Calculated properties

NbSSe in P63mc, hexagonal was studied in PBE+D3(BJ), where its volume per atom equals 20 Å^3/atom.